| Compound | Space group | Functional | Result |
|---|---|---|---|
| TlUOBr₄ | C2/m, #12 | r2SCAN+rVV10 | formation energy per atom -1.77 eV/atom |
| CuAuGa | Ama2 | r²SCAN | calculated electronic band gap 0.00 eV |
| K₂ZrS₃ (potassium zirconium sulfide) | Cmcm, #63 | r2SCAN+rVV10 | ΔE(VB1–VB2) 0.22 eV |
| Ti2CBi | P63/mmc | r²SCAN | unscreened Drude plasma frequency ħω_p 5.09 eV; unscreened plasma energy (minimum over polarisation directions) 3.02 eV; lowest volume plasmon energy Ep 16.06 eV; LSPR quality factor −ε′/ε″ (λ = 633 nm) 0.15; solar absorptance of an opaque sample 41 %; luminous transmittance of a 10 nm thick film 29 % |
| Nb-Pt-Al compound NbPt₆Al | P4/mmm, #123 | r²SCAN | bulk modulus 256 GPa |
| Ba-Pd-Cu compound Ba₄PdCu₃ | Pmm2, #25 | r²SCAN | average atomic basin volume of barium from Bader analysis 33.7 Å³; average atomic basin volume of palladium from Bader analysis 33.8 Å³; average atomic basin volume of copper from Bader analysis 30.2 Å³ |
| TlBi2O4Cl | P4/mmm | r²SCAN | average QTAIM charge of Tl 1.70 e; average QTAIM charge of Bi 1.88 e; average QTAIM charge of Cl -0.78 e; average QTAIM charge of O -1.17 e |
| Y-Zr-Ni compound Y₂Zr₃Ni₄ | P2₁/c, #14 | r²SCAN | average QTAIM charge of Y 1.55 e; average QTAIM charge of Zr 1.20 e; average QTAIM charge of Ni -1.68 e |